{"formula": "Pb5SnSe6", "sg": "P2/m, monoclinic", "case": "In_{Pb} defect (site 3 of 3), 1 out of 10", "xc": "r²SCAN", "computed gap between filled and empty levels [eV]": 0.000}
{"formula": "In3P2As", "sg": "P3m1", "case": "(11-20) surface, 6.3 Å film", "xc": "HSE06@PBE", "electron affinity [eV]": 4.31}